Simulation summary

Task: estimate the MACE-MPA-0 (machine-learned potential) result for hexagonal BN (P63/mmc) (relaxed from the NiAs structure type) (remark: doubtful: it includes the strain energy of another functional's geometry).
Answer: ΔE relative to P-6m2 1703 meV per atom

Task: estimate the PBE result for HgZnTe2 (R3m) (+3.6% biaxial strain in the (11-20) plane) (remark: without LO-TO splitting).
Answer: highest optical phonon frequency at Γ 148 cm-1

Q: What does r2SCAN give for orthorhombic Na2TeO3 (Pma2) ([100] axis strained uniaxially by +1.5%) (remark: doubtful: it includes the strain energy of another functional's geometry)?
A: The elastic strain energy is 2.203 meV per atom.

Task: estimate the TPSS result for trigonal PbCdTe2 (P3m1) (remark: doubtful).
Answer: direction-averaged hole mass mh (harmonic mean) 0.519 m_0

Q: What does rev-vdW-DF2 give for tetragonal FeZnTe2 (P-4m2) (biaxially strained by +2.4% in the (001) plane)?
A: The V/N is 25.5 Å³ per atom.

Q: What does PBEsol give for Ni7Ge2Si2 (P3m1) (at 2 GPa)?
A: The volumetric strain is -1.012 %.

Task: estimate the PET-OMat-S (machine-learned potential) result for orthorhombic ordered Ta0.5Nb0.5N (Fdd2).
Answer: formation energy from the elements -1.18 eV atom⁻¹

Task: estimate the PBE+D3(BJ) result for hexagonal BiVC2 (P63mc) (+2.4% biaxial strain parallel to (0001), zero out-of-plane strain).
Answer: calculated band gap 0.00 eV

Task: estimate the r2SCAN result for In3GaAsSb3 (Amm2).
Answer: V/N 31.9 Å³ per atom

Task: estimate the SevenNet-0+D3(BJ) (machine-learned potential) result for MgZnGe2O6 (R3).
Answer: V/N 10.0 Å³ per atom

Q: What does PET-OMAD-S+D3(BJ) (machine-learned potential) give for hexagonal WMoS2Se2 (P-6m2)?
A: The single-crystal elastic constant C44 is 28.10 GPa.

Q: What does PW91 give for NbSF2 (P4/mmm) (-4.5% biaxial strain in the (001) plane)?
A: The mean density of states in a window of roughly ±0.2 eV centred on EF is 0.383 states/eV per atom and the average Fermi velocity is 5.756 10⁵ m/s.

Q: What does rev-vdW-DF2 give for rhombohedral TaWC2 (R-3m) ([1-100] axis strained uniaxially by +2.4%)?
A: The calculated band gap is 0.00 eV.

Q: What does RPBE+U give for cubic Cs2MoZnF6 (Fm-3m)?
A: The mean density of states in a window of roughly ±0.2 eV centred on EF is 0.766 states/eV per atom, the DOS spin polarization near EF is 100 % and the maximum local spin moment is 1.748 Bohr magnetons.

Task: estimate the rev-vdW-DF2 result for hexagonal ScB5N6 (P-62m) (remark: doubtful).
Answer: direction-averaged hole mass mh (harmonic mean) 2.412 m_0

Task: estimate the r2SCAN result for tetragonal TaVSe5 (I4mm).
Answer: mean density of states in a window of roughly ±0.2 eV centred on EF 0.638 states/eV per atom